Calculated properties

Formula; Symmetry; Case; Functional; Remark; Result
CdSnSb2; R3m; (11-20) surface, 9.3 Å film; r²SCAN; -; electron affinity 4.52 eV
hafnium germanate(100) slab; Cmmm, No. 65; 9.7 Å thick layer; HSE06@PBE; -; ionization energy 8.92 eV
LaPt2Zn; P63/mmc; Al substituting for Zn (site 1 of 3), 1 in 6; GGA-PBEsol; -; density of states within about 0.4 eV of the Fermi level 0.475 states/eV per atom
NbWS₃Te; P3m1, No. 156; -; PBE+D3(BJ); doubtful; density of states within about 0.4 eV of the Fermi level 0.481 states/eV per atom